First-principles data

Calculations on a parallel bilayer of CdI2 in AbC AbC stacking (sites lettered from the bottom, anions in capitals) with r2SCAN+rVV10 yield a spacing of the atomic planes bounding the van der Waals gap of 3.495 Å, an ω_shear (rigid layers) of 11.3 cm^-1 and a rigid-layer LBM frequency of 21.9 cm^-1. Calculations on a PtSSe (Se-Pt-S from the bottom) on PtSe2 bilayer in AbC AbC stacking (stacking listed bottom to top, anions in uppercase, layers strained to a common in-plane lattice constant) with optB86b-vdW (remark: not checked against measurements; sensitive to the choice of valence shells) yield a spacing of the atomic planes bounding the van der Waals gap of 2.701 Å.